compound, system, theory, remark, potential energy V (zero for the slab at rest with the projectile far away) [eV]
restructured variant of non-crystalline Si3N4 carrying both NH and F, "one impact of a neutral 50 eV Ar atom, incident 30° off normal, on a line 0.63 Å from N 1.0 Å below the top and 1.27 Å from H 0.8 Å below the top, slab at 0 K, at peak force on the projectile", PBEsol on r2SCAN geometries, "not checked against measurements; one trajectory, not a mean; a learned potential made the glass", 13.12
"Si(100)-(2×1), with one F on each dimer atom", "one impact of a neutral 75 eV Ar atom, incident along the normal, on a line that passes 1.31 Å from Si 2.5 Å below the top and 0.63 Å from Si 3.9 Å below the top, slab at 0 K, at the moment of the greatest force on the projectile", RPBE on r2SCAN geometries, "not checked against measurements; one trajectory, not a mean", 33.50
low-cristobalite SiO2(101) bearing 4.9 OCH3/nm², "one impact of a neutral 50 eV Ar atom, incident along the normal, on a line that passes 2.00 Å from H 1.9 Å above the top and 1.51 Å from H 0.6 Å above the top, slab at 0 K, at the moment of the greatest force on the projectile", r2SCAN, "not checked against measurements; one trajectory, not a mean", 27.25